At the RPBE//r2SCAN+rVV10 level, the reaction O-H* + SiH3(NiPr2) → O-SiH3* + HNiPr2 (first ligand exchange) on 4H-SiC(0001) with 1 ML OH (one per top Si atom) (0.98 nm² surface cell) (remark: not checked against measurements; includes a rearrangement after desorption; on the hexagonally stacked one of this polytype's two terraces; the by-product is still bonded) shows a ΔE_des of the gaseous product of -1.72 eV.
According to r2SCAN+rVV10, the etch step (*N)(*O)2Si(OH) + H2O(g) + H2O(g) → (*N)(*O)Si(OH)2 + *OH + H2O(g) (H2O breaking the Si-O back bond, with a second H2O as the proton's relay) on amorphous Si2N2O surface with 1.7 NH2/nm², 3.4 OH/nm² and 3.4 NH/nm² (reaction site: Si, initial bonds to O: 1.62, 1.63 and 1.63 Å, to N: 1.71 Å, bond broken: 1.63 Å, cell area: 1.18 nm²) (remark: not checked against measurements; a better way to the gas may need less; its edge-sharing tetrahedra may be unusually reactive; one patch of a glass that a learned potential made; one site of one small amorphous model; the surface is metastable, as it has a lower form) has an E_des of the gaseous product of 1.08 eV.
At the RPBE//r2SCAN+rVV10 level, the reaction Si-H* + Sn(iPr)(NMe2)3 → Si-Sn(iPr)(NMe2)2* + HNMe2 (ligand exchange on a hydrogen-ended surface) on H:Si(100)-2×1 with both atoms of every dimer singly terminated (1.18 nm² supercell) (remark: not checked against measurements; includes a rearrangement after desorption) shows an energy required to desorb the gaseous product of -1.26 eV.
According to r2SCAN+rVV10, the ligand transfer F* + SiHCl3 → Cl* + SiHFCl2, which hands Cl to a top Zn atom (originally bonded to 4 F and 1 O) on fluorinated wurtzite ZnO(10-10), with 11.9 F per nm² (1.34 nm² cell) (remark: not checked against measurements; includes a rearrangement after desorption; the by-product is still bonded; the ligand ends on another atom; the surface is metastable, as it has a lower form) has an energy change on desorption of the gaseous product of -0.73 eV.
At the rev-vdW-DF2//r2SCAN+rVV10 level, the etch step *TaOF + *F → TaOF2(g) (the Ta is an adatom, and takes F from the terrace) on Ta(110) with 0.8 F per nm² on its terrace (1.23 nm² cell) (remark: not checked against measurements; the open-shell product is less sure) shows a desorption energy of the gaseous product from its lowest adsorbed form found of 4.31 eV.
According to rev-vdW-DF2//r2SCAN+rVV10, the reaction O-H* + CoCp(CO)2 → O-Co(CO)2* + CpH (first ligand exchange) on hydroxylated α-Al2O3(0001) surface (15.3 bridging OH nm⁻²) (1.37 nm² surface cell) (remark: not checked against measurements; includes a rearrangement after desorption; other bonds change too) has a ΔE_des of the gaseous product of -0.98 eV.
According to RPBE//r2SCAN+rVV10, the etch step (*N)2SiF2 + HF(g) + H2O(g) → (*N)SiF3 + *NH + H2O(g) (HF breaking the Si-N back bond, with H2O as the proton's relay; once the site has reacted with 1 HF) on Si3N4 (amorphous, surface NH2: 4.3 nm⁻², surface NH: 4.3 nm⁻²) (at the silicon atom that originally has 1.59 and 1.60 Å Si-F bonds and 1.71 and 1.73 Å Si-N bonds, losing the 1.71 Å bond, 1.16 nm² per cell) (remark: not checked against measurements; a better way to the gas may need less; its edge-sharing tetrahedra may be unusually reactive; one patch of a glass that a learned potential made; one site of one small amorphous model; the surface is metastable, as it has a lower form) has an E_des of the gaseous product of 0.09 eV.
At the HSE06-D3(BJ)//r2SCAN+rVV10 level, the etch step *Ti + *OH + HF(g) → *Ti-F + H2O(g) (HF turning OH into H2O; once the site has reacted with 1 HF) on pristine rutile TiO2(110) (1.15 nm² surface cell) (remark: not checked against measurements; a better way to the gas may need less; sensitive to the slab's thickness) shows an energy change on desorption of the gaseous product of 1.64 eV.
According to RPBE//r2SCAN+rVV10, the etch step (*Ge)2(*GeH)Si(OH) + HF(g) + H2O(g) → (*Ge)(*GeH)SiF(OH) + *GeH + H2O(g) (HF breaking the Si-Ge back bond, with H2O as the proton's relay) on Si0.5Ge0.5(100) fully covered by OH–Si–Ge–H dimers, with the adsorbates on alternating sides of the row (cleavage of the 2.39 Å bond of the Si initially coordinated by O at 1.66 Å and Ge at 2.39, 2.39 and 2.46 Å, cell area 1.22 nm²) (remark: not checked against measurements; a better way to the gas may need less; one random arrangement of the alloy) has an E_des of the gaseous product of 0.20 eV.
According to RPBE//r2SCAN+rVV10, the etch step (*Ge)2(*GeH)Ge(SH) + HF(g) + HF(g) → (*Ge)(*GeH)GeF(SH) + *GeH + HF(g) (HF breaking the Ge-Ge back bond, with a second HF as the proton's relay) on Ge(100) 2×1 with each dimer SH-capped on one atom and H-capped on the other, the SH-capped atoms all on the same side of the row (site Ge starting with bonds to S at 2.26 Å and to Ge at 2.45, 2.46, 2.50 Å, 1.28 nm² cell) (remark: not checked against measurements; a better way to the gas may need less) has an energy change on desorption of the gaseous product of 0.09 eV.
At the ωB97M-V//r2SCAN+rVV10 level, the etch step *Zn + *SH + HCl(g) → *Zn-Cl + H2S(g) (HCl turning SH into H2S; once the site has reacted with 1 HCl) on zinc blende ZnS(110), unpassivated (1.22 nm² surface cell) (remark: not checked against measurements; a better way to the gas may need less; the product is barely a minimum) shows an energy change on desorption of the gaseous product of 0.04 eV.
According to HSE06-D3(BJ)//r2SCAN+rVV10, the etch step (*O)2SiF2 + HF(g) + NH3(g) → (*O)SiF3 + *OH + NH3(g) (HF breaking the Si-O back bond, with NH3 as the proton's relay; once the site has reacted with 1 HF) on amorphous SiO2 with 1.4 free OH per nm² (at the Si that starts bonded to F at 1.58, F at 1.58, O at 1.59 and O at 1.60 Å, whose 1.60 Å bond breaks, 1.45 nm² cell) (remark: not checked against measurements; a better way to the gas may need less; one patch of a glass that a learned potential made; one site of one small amorphous model; the surface is metastable, as it has a lower form) has an E_des of the gaseous product of 0.67 eV.
At the r2SCAN+rVV10 level, the etch step *Sn + *OH + HBr(g) → *Sn-Br + H2O(g) (HBr turning OH into H2O; once the site has reacted with 1 HBr) on bare rutile SnO2(110) (1.29 nm² cell) (remark: not checked against measurements; a better way to the gas may need less; sensitive to the slab's thickness) shows an E_des of the gaseous product of 2.22 eV.
At the r2SCAN+rVV10 level, the reaction O-H* + Zr(NMe2)4 → O-Zr(NMe2)3* + HNMe2 (first ligand exchange) on monoclinic HfO2(-111) with a hydroxylated surface: terminal OH 2.3 nm⁻², bridging OH 2.3 nm⁻², H2O 2.3 nm⁻² (1.31 nm² surface cell) (remark: not checked against measurements; includes a rearrangement after desorption; other bonds change too) shows a ΔE_des of the gaseous product of -0.12 eV.
According to HSE06-D3(BJ)//r2SCAN+rVV10, the reaction NH2* + H2O2 → OOH* + NH3 (surface group's replacement) on GaN(10-10) with NH2 and H coadsorbed on all surface Ga and N sites, respectively (one per site) (0.99 nm² supercell) (remark: not checked against measurements; includes a rearrangement after desorption) has an energy required to desorb the gaseous product of -0.52 eV.
According to RPBE//r2SCAN+rVV10, the etch step *Mo + *NH2 + HF(g) → *Mo-F + NH3(g) (HF turning NH2 into NH3; once the site has reacted with 2 HF) on bare β-Mo2N(001) (1.44 nm² cell) (remark: not checked against measurements; a better way to the gas may need less; its electronic state is in doubt; r2SCAN+rVV10's magnetism here may be an artefact; the surface is metastable, as it has a lower form) has an energy change on desorption of the gaseous product of 1.13 eV.
According to HSE06-D3(BJ)//r2SCAN+rVV10, the reaction NH2* + H2O2 → OOH* + NH3 (surface group's replacement) on AlN(10-10) with NH2 and H coadsorbed on all surface Al and N sites, respectively (one per site) (0.93 nm² supercell) (remark: not checked against measurements; includes a rearrangement after desorption; other bonds change too) has an energy required to desorb the gaseous product of -0.72 eV.
According to rev-vdW-DF2//r2SCAN+rVV10, the etch step *RuCl + *Cl → RuCl2(g) (the Ru is an adatom, and takes Cl from the terrace) on RuAl(110) with 4.0 Cl per nm² on its terrace (1.00 nm² cell) (remark: not checked against measurements; its electronic state is in doubt; r2SCAN+rVV10's magnetism here may be an artefact; the open-shell product is less sure; the product is barely a minimum) has an energy change on desorption of the gaseous product of 4.36 eV.
At the r2SCAN+rVV10 level, the etch step *WOF + *F → WOF2(g) (the W is an adatom, and takes F from the terrace) on W(110) whose terrace holds 0.9 F atoms per nm² (1.13 nm² surface cell) (remark: not checked against measurements; a structure isn't fully relaxed; its electronic state is in doubt; the open-shell product is less sure) shows an energy change on desorption of the gaseous product of 5.05 eV.
According to r2SCAN+rVV10, the etch step *RuOCl2 + *Cl → RuOCl3(g) (the Ru is an adatom, and takes Cl from the terrace) on Ru(10-10) whose terrace holds 1.1 Cl atoms per nm² (0.92 nm² surface cell) (remark: not checked against measurements; its electronic state is in doubt; r2SCAN+rVV10's magnetism here may be an artefact; the open-shell product is less sure) has an energy change on desorption of the gaseous product of 7.85 eV.